Relaxed structures from a DFT study of Mo on Zr's site at the coherent twin boundary through the cations on (111) in ZrN (Fm-3m)

They can include metastable forms and reference structures, such as a clean host or a free molecule. Learned potentials proposed many of the starting structures, and made any amorphous part.

A guest at one site (MoN126Zr125), relaxed in r2SCAN:
252
Lattice="9.7285 0 0 -4.8643 8.4252 0 0 0 37.2119" pbc="T T T"
Zr 1.621 0.936 1.27
Zr 4.864 0.937 1.278
Zr 8.107 0.937 1.278
Zr -0.001 3.744 1.278
Zr 3.243 3.744 1.278
Zr 6.486 3.745 1.275
Zr -1.622 6.553 1.278
Zr 1.621 6.553 1.267
Zr 4.865 6.553 1.278
N 0 1.872 2.59
N 3.243 1.872 2.59
N 6.486 1.868 2.587
N -1.618 4.683 2.587
N 1.621 4.682 2.587
N 4.861 4.683 2.587
N -3.243 7.489 2.59
N 0.001 7.489 2.587
N 3.242 7.489 2.587
Zr 0.005 0.003 3.916
Zr 3.238 0.003 3.916
Zr 1.621 2.803 3.916
Zr 4.871 2.812 3.914
Zr 8.1 2.812 3.914
Zr 0.003 5.619 3.921
Zr 3.24 5.619 3.921
Zr 6.486 5.609 3.914
Zr 1.621 8.421 3.921
N 1.621 0.936 5.269
N 4.86 0.937 5.264
N 8.112 0.937 5.264
N 0.001 3.74 5.264
N 3.242 3.74 5.264
N 6.486 3.745 5.269
N -1.625 6.556 5.264
N 1.621 6.553 5.27
N 4.868 6.556 5.264
Zr 0.004 1.87 6.564
Zr 3.239 1.87 6.564
Zr 6.486 1.872 6.565
Zr -1.621 4.681 6.565
Zr 1.621 4.695 6.557
Zr 4.864 4.681 6.565
Zr -3.243 7.494 6.564
Zr 0.012 7.482 6.557
Zr 3.23 7.482 6.557
N 0.024 0.014 7.87
N 3.218 0.014 7.87
N 6.486 0.008 7.853
N -1.605 2.799 7.857
N 1.621 2.78 7.87
N 4.848 2.799 7.857
N -3.243 5.636 7.857
N -0.007 5.613 7.853
N 3.25 5.613 7.853
Mo 1.621 0.936 9.248
Zr 4.835 0.932 9.248
Zr 8.136 0.932 9.248
Zr 0.018 3.722 9.248
Zr 3.225 3.722 9.248
Zr 6.486 3.745 9.248
Zr -1.632 6.58 9.248
Zr 1.621 6.553 9.248
Zr 4.875 6.58 9.248
N 0.024 0.014 10.626
N 3.219 0.014 10.626
N 6.486 0.008 10.643
N -1.605 2.799 10.639
N 1.621 2.78 10.626
N 4.848 2.799 10.639
N -3.243 5.636 10.639
N -0.007 5.613 10.643
N 3.25 5.613 10.643
Zr 0.004 1.87 11.932
Zr 3.239 1.87 11.932
Zr 6.486 1.872 11.931
Zr -1.621 4.681 11.931
Zr 1.621 4.695 11.939
Zr 4.864 4.681 11.931
Zr -3.243 7.494 11.932
Zr 0.013 7.482 11.939
Zr 3.23 7.482 11.939
N 1.621 0.936 13.227
N 4.859 0.938 13.232
N 8.112 0.938 13.232
N 0.001 3.739 13.232
N 3.241 3.739 13.232
N 6.486 3.745 13.226
N -1.625 6.557 13.232
N 1.621 6.553 13.226
N 4.868 6.557 13.232
Zr 0.005 0.003 14.58
Zr 3.238 0.003 14.58
Zr 1.621 2.803 14.58
Zr 4.871 2.812 14.582
Zr 8.1 2.812 14.582
Zr 0.003 5.619 14.575
Zr 3.24 5.619 14.575
Zr 6.486 5.609 14.582
Zr 1.621 8.421 14.575
N 0 1.872 15.906
N 3.242 1.872 15.906
N 6.486 1.868 15.909
N -1.618 4.683 15.909
N 1.621 4.682 15.909
N 4.86 4.683 15.909
N -3.243 7.489 15.906
N 0.001 7.488 15.909
N 3.242 7.488 15.909
Zr 1.621 0.936 17.226
Zr 4.864 0.937 17.218
Zr 8.107 0.937 17.218
Zr -0.001 3.744 17.218
Zr 3.244 3.744 17.218
Zr 6.486 3.745 17.22
Zr -1.622 6.553 17.218
Zr 1.621 6.553 17.229
Zr 4.865 6.553 17.218
N 6.486 0.001 18.546
N -1.623 2.809 18.547
N 1.621 2.81 18.547
N 4.866 2.809 18.547
N -3.243 5.615 18.547
N -0.001 5.616 18.546
N 3.244 5.616 18.546
N -1.62 8.424 18.547
N 4.863 8.424 18.547
Zr 0 1.872 19.876
Zr 3.243 1.872 19.876
Zr 6.486 1.87 19.876
Zr -1.62 4.682 19.876
Zr 1.621 4.681 19.876
Zr 4.862 4.682 19.876
Zr -3.243 7.489 19.876
Zr 0 7.489 19.876
Zr 3.243 7.489 19.876
N 1.621 0.936 21.191
N 4.863 0.936 21.19
N 8.108 0.936 21.19
N 0 3.743 21.19
N 3.242 3.743 21.19
N 6.486 3.745 21.188
N -1.622 6.554 21.19
N 1.621 6.553 21.191
N 4.865 6.554 21.19
Zr 6.486 0.001 22.512
Zr -1.622 2.809 22.512
Zr 1.621 2.81 22.512
Zr 4.865 2.809 22.512
Zr -3.243 5.616 22.512
Zr -0.001 5.616 22.512
Zr 3.244 5.616 22.512
Zr -1.62 8.424 22.512
Zr 4.863 8.424 22.512
N -0.001 1.873 23.861
N 3.244 1.873 23.861
N 6.486 1.871 23.864
N -1.621 4.681 23.864
N 1.621 4.68 23.863
N 4.864 4.681 23.864
N -3.243 7.488 23.861
N 0 7.489 23.863
N 3.243 7.489 23.863
Zr 1.621 0.936 25.17
Zr 4.864 0.936 25.172
Zr 8.108 0.936 25.172
Zr 0 3.744 25.172
Zr 3.243 3.744 25.172
Zr 6.486 3.745 25.169
Zr -1.622 6.553 25.172
Zr 1.621 6.553 25.17
Zr 4.864 6.553 25.172
N 0 0 26.452
N 3.243 0 26.452
N 6.486 0.001 26.452
N -1.621 2.808 26.452
N 1.621 2.809 26.452
N 4.864 2.808 26.452
N -3.243 5.617 26.452
N -0.001 5.616 26.452
N 3.243 5.616 26.452
Zr 0 1.872 27.854
Zr 3.243 1.872 27.854
Zr 6.486 1.873 27.854
Zr -1.622 4.681 27.854
Zr 1.621 4.681 27.854
Zr 4.864 4.681 27.854
Zr -3.243 7.489 27.854
Zr 0.001 7.489 27.854
Zr 3.242 7.489 27.854
N 0 0 29.255
N 3.243 0 29.255
N 6.486 0.001 29.256
N -1.621 2.808 29.256
N 1.621 2.808 29.255
N 4.864 2.808 29.256
N -3.243 5.617 29.256
N -0.001 5.616 29.256
N 3.243 5.616 29.256
Zr 1.621 0.936 30.539
Zr 4.864 0.936 30.536
Zr 8.108 0.936 30.536
Zr 0 3.744 30.536
Zr 3.242 3.744 30.536
Zr 6.486 3.745 30.538
Zr -1.622 6.554 30.536
Zr 1.621 6.553 30.538
Zr 4.864 6.554 30.536
N -0.001 1.873 31.846
N 3.244 1.873 31.846
N 6.486 1.872 31.844
N -1.621 4.681 31.844
N 1.621 4.68 31.845
N 4.864 4.681 31.844
N -3.243 7.488 31.846
N 0 7.489 31.845
N 3.243 7.489 31.845
Zr 3.244 -0.001 33.195
Zr 6.486 0.001 33.196
Zr 9.727 -0.001 33.195
Zr -1.622 2.808 33.196
Zr 1.621 2.81 33.195
Zr 4.864 2.808 33.196
Zr -3.243 5.617 33.196
Zr -0.001 5.616 33.196
Zr 3.244 5.616 33.196
N 1.621 0.936 34.517
N 4.863 0.936 34.518
N 8.108 0.936 34.518
N 0.001 3.743 34.518
N 3.242 3.743 34.518
N 6.486 3.745 34.519
N -1.622 6.554 34.518
N 1.621 6.553 34.517
N 4.865 6.554 34.518
Zr -0.001 1.873 35.832
Zr 3.243 1.873 35.832
Zr 6.486 1.87 35.832
Zr -1.62 4.682 35.832
Zr 1.621 4.681 35.832
Zr 4.863 4.682 35.832
Zr -3.243 7.488 35.832
Zr 0 7.489 35.832
Zr 3.243 7.489 35.832
N 3.244 -0.001 37.161
N 6.486 0.001 37.162
N 9.727 -0.001 37.161
N -1.622 2.809 37.161
N 1.621 2.81 37.161
N 4.865 2.809 37.161
N -3.243 5.616 37.161
N -0.001 5.616 37.162
N 3.244 5.616 37.162
